Task: estimate the r2SCAN+rVV10 result for Ir-site Pb (Pb$_\text{Ir}$) in IrRhB$_{2}$O$_{6}$ (R$\bar{3}$) (1/4 substitution).
Answer: substitution energy 0.3 eV

Task: estimate the optB88-vdW result for Nb-site Al (Al$_\text{Nb}$) in 2H-NbSe$_{2}$ (1/8 substitution) (remark: doubtful: it includes the strain energy of another functional's geometry).
Answer: substitution energy 2.0 eV

Q: What does MACE-MPA-0 (machine-learned potential) give for Co-site Zn (Zn$_\text{Co}$) in Co$_{3}$CrMg$_{2}$S$_{8}$ (R$\bar{3}$m) (1/6 substitution) (remark: not the ground state)?
A: The substitution energy is 0.1 eV.

Task: estimate the r2SCAN+SOC result for Hg-site In (In$_\text{Hg}$) in HgBeS$_{2}$ (P$\bar{4}$m2) (1/8 substitution).
Answer: substitution energy 0.3 eV

Q: What does LDA give for Ge-site Pt (Pt$_\text{Ge}$) in Y$_{5}$Ge$_{3}$ (P6$_{3}$/mcm) (1/12 substitution) (remark: doubtful: it includes the strain energy of another functional's geometry)?
A: The substitution energy is 0.3 eV.

Task: estimate the rVV10 result for Zr-site In (In$_\text{Zr}$) (next to 1 S and 5 Se) in Zr$_{2}$Hf$_{2}$S$_{3}$Se$_{5}$ (Pm) (1/4 substitution).
Answer: substitution energy 3.9 eV

Task: estimate the SevenNet-0 (machine-learned potential) result for Al-site Pb (Pb$_\text{Al}$) (site 2 of 3) in Al$_{5}$Co (P$\bar{3}$m1) (1/20 substitution).
Answer: substitution energy 1.7 eV

Q: What does optPBE-vdW give for In-site Ga (Ga$_\text{In}$) (site 1 of 3) in AlIn$_{6}$Sb$_{7}$ (I$\bar{4}$m2) (1/12 substitution) (remark: doubtful: it includes the strain energy of another functional's geometry)?
A: The substitution energy is -0.1 eV.

Q: What does HSE give for As substituting for Se (site 2 of 3) in Cd6S2Se3Te (Cm) (1 in 9) (remark: doubtful: it includes the strain energy of another functional's geometry)?
A: The substitution energy is 2.4 eV.

Task: estimate the r2SCAN+rVV10 result for Co-site Ga (Ga$_\text{Co}$) in CoTe (P4/nmm) (1/16 substitution).
Answer: substitution energy 0.0 eV

Task: estimate the LDA result for Sc-site Lu (Lu$_\text{Sc}$) in AlB2-type ScB$_{2}$ (P6/mmm) (1/18 substitution) (remark: doubtful: it includes the strain energy of another functional's geometry).
Answer: substitution energy 0.6 eV

Task: estimate the r2SCAN+D3(BJ)-ATM result for Hf substituting for Zr in ZrS (P4/nmm) (1 in 16).
Answer: substitution energy 0.5 eV